Simulation summary

At the RPBE level, an unbroken, regular Si-O bond in the vicinity of the a-SiO2-on-a-InGaZnO4 interface (model no. 2) (2.1 Å into the amorphous SiO2 from interface 1, total charge 0, reaction: Si-O + NH3 → Si-NH2 + H-O) (remark: one path at one site in one model; may include a change elsewhere in the stack; not checked against measurements) shows an energy of the initial state relative to the neutral site alone and NH3 in the gas of 0.73 eV, an energy of the transition state relative to the neutral site alone and NH3 in the gas of 2.53 eV and an energy of the final state relative to the neutral site alone and NH3 in the gas of 1.30 eV.
At the RPBE level, a regular Si-Si bond near the SiO2/strained-Si0.75Ge0.25(001) interface (lattice-matched in plane to Si) (1.6 Å into the Si0.75Ge0.25 from interface 1, total charge 0, reaction: Si-Si + NH3 → Si-NH2 + H-Si) (remark: one path at one site in one model; the start differs between HSE06 and r2SCAN; not checked against measurements) shows an energy of the initial state relative to the neutral site alone and NH3 in the gas of 1.06 eV.
At the r2SCAN+rVV10 level, a regular Ga-O bond near the interface of amorphous Al2O3 on amorphous In3GaZn2O8 (0.4 Å into the amorphous Al2O3 from interface 1, total charge 0, reaction: Ga-O + NH3 → Ga-NH2 + H-O) (remark: one path at one site in one model; not checked against measurements) shows an energy of the initial state relative to the neutral site alone and NH3 in the gas of -0.18 eV.
According to r²SCAN, a regular C-C bond near the interface of SiO2 on the polar faces of 4H-SiC (model 4) (1.1 Å into the 4H-SiC from interface 1, the Si face, (0001), of 4H-SiC against SiO2, total charge 0, reaction: C-C + NH3 → C-NH2 + H-C) (remark: one path at one site in one model; not checked against measurements) has an energy of the initial state relative to the neutral site alone and NH3 in the gas of 0.48 eV, an energy of the transition state relative to the neutral site alone and NH3 in the gas of 3.62 eV and an energy of the final state relative to the neutral site alone and NH3 in the gas of 1.81 eV.
According to r²SCAN, a regular Hf-O bond near the interface of monoclinic HfO2(001) on amorphous SiO2 (0.3 Å into the monoclinic HfO2 from interface 1, total charge 0, reaction: Hf-O + NH3 → Hf-NH2 + H-O) (remark: one path at one site in one model; not checked against measurements) has an energy of the initial state relative to the neutral site alone and NH3 in the gas of -1.00 eV, an energy of the transition state relative to the neutral site alone and NH3 in the gas of 1.23 eV and an energy of the final state relative to the neutral site alone and NH3 in the gas of 0.47 eV.
At the r2SCAN+rVV10 level, normal In-O bond near the interface of a-Al2O3 on a-InGaZnO4 (3.3 Å into the amorphous InGaZnO4 from interface 2, total charge 0, reaction: In-O + NH3 → In-NH2 + H-O) (remark: one path at one site in one model; not checked against measurements) shows an energy of the initial state relative to the neutral site alone and NH3 in the gas of -0.20 eV, an energy of the transition state relative to the neutral site alone and NH3 in the gas of 0.77 eV and an energy of the final state relative to the neutral site alone and NH3 in the gas of 0.28 eV.
At the r²SCAN level, a regular Ga-O bond near the interface of amorphous HfO2 on amorphous InGa3Zn2O8 (2.2 Å into the amorphous InGa3Zn2O8 from interface 1, total charge 0, reaction: Ga-O + NH3 → Ga-NH2 + H-O) (remark: one path at one site in one model; not checked against measurements) shows an energy of the initial state relative to the neutral site alone and NH3 in the gas of 0.30 eV.